Simulation summary

Hf3Si2 on Si(111)
functional: DFT-r2SCAN
interface energy: 1.03 J/m²

trigonal BaMg2As2(0001) on a cubic GaAs(110) substrate
functional: r2SCAN+rVV10
work of separation: 0.73 J/m²
shortest distance across: 2.52 Å
interface dipole: -1.25 eV

BaZr0.75Sn0.25O3/BaZrO3 on BaZrO3(001)
functional: a dielectric-dependent hybrid + SOC
remark: this method failed a lab check: barrier for electrons
electron barrier from the first layer into the second: -0.193 eV

monoclinic Pb2O3(100) on an orthorhombic YScO3(001) substrate
functional: r2SCAN+rVV10
work of separation: 1.11 J/m²
shortest distance across: 2.21 Å
interface dipole: -0.09 eV